{"compound": "AgMo3", "space_group": "P2/m, monoclinic", "system": "+1.5% uniaxial strain along [100]", "method": "PBE", "calculated band gap [eV]": 0.00}
{"compound": "elpasolite AlNaRb2F6", "method": "PBEsol", "volume [Å³ per atom]": 14.4}
{"compound": "nickel monosilicide", "space_group": "P2_13, cubic", "system": "on the lattice of IrSi", "method": "PBE", "mean distance to the nearest neighbour [Å]": 2.357, "mean distance from the Ni site to its 13 nearest neighbours [Å]": 2.730}
{"compound": "TiHfPb2S6", "space_group": "Pmm2, orthorhombic", "method": "PBEsol+U", "remark": "doubtful: it relaxed to a cell whose proportions differ from the given one's by over 8%", "calculated band gap [eV]": 0.77}
{"compound": "Pt3ZnO6", "space_group": "Cmmm", "system": "+0.5% uniaxial strain along [100]", "method": "HSE06@PBE", "calculated band gap [eV]": 1.28}
{"compound": "Pb2Pd", "space_group": "I4/mcm, tetragonal", "system": "+4.5% biaxial strain in the (001) plane", "method": "PET-OMat-S (machine-learned potential)", "energy relative to the unstrained cell [meV/atom]": 18.01, "mean in-plane stress, positive in tension [GPa]": 2.637}
{"compound": "GaAl2YN4", "space_group": "Cmmm, orthorhombic", "system": "+4.5% biaxial strain in the (010) plane", "method": "PBE", "remark": "doubtful", "hole mass (harmonic mean over directions) [m_e]": 0.714}
{"compound": "Bi2Mg2Cd", "space_group": "P-3m1, trigonal", "method": "PBEsol", "bulk modulus [GPa]": 41}
{"compound": "YMn3Si2", "space_group": "P6/mmm", "method": "PBE", "magnetic moment [μB per atom]": 0.81}
{"compound": "Co4ZrSrAs4", "space_group": "C2/m, monoclinic", "system": "spins ferromagnetic", "method": "PBEsol", "lattice constant a [Å]": 10.66, "lattice constant b [Å]": 3.922, "lattice constant c [Å]": 7.872, "density [g/cm³]": 7.737, "mean distance to the nearest neighbour [Å]": 2.418, "β of the conventional cell [°]": 111.4}
{"compound": "Cu2NCl", "space_group": "P-4m2, tetragonal", "method": "SevenNet-l3i5 (machine-learned potential)", "remark": "doubtful: it relaxed to a cell whose proportions differ from the given one's by over 8%", "elastic constant C11 [GPa]": 64.92, "elastic constant C12 [GPa]": 47.64, "elastic constant C13 [GPa]": 56.59, "elastic constant C33 [GPa]": 144.8, "elastic constant C44 [GPa]": -4.29}
{"compound": "AlGaS3", "space_group": "R32, rhombohedral", "method": "LDA", "hole mass (harmonic mean over directions) [m_e]": 0.575}
{"compound": "ordered Zr0.5Ti0.5O2", "space_group": "Pc, monoclinic", "system": "-3.6% biaxial strain in the (010) plane", "method": "CHGNet 0.3.0 (machine-learned potential)", "volume [Å³ per atom]": 11.0}
{"compound": "Al2SeS", "space_group": "P-6m2", "method": "vdW-DF-C09", "calculated band gap [eV]": 1.21}
{"compound": "Zn2Ta2O7", "space_group": "Fd-3m", "method": "PBE", "electron effective mass [electron masses]": 0.28}
{"compound": "CuAu I", "system": "+1% biaxial strain in the (001) plane", "method": "PBEsol", "density of states within about 0.2 eV of the Fermi level [states/eV per atom]": 0.302}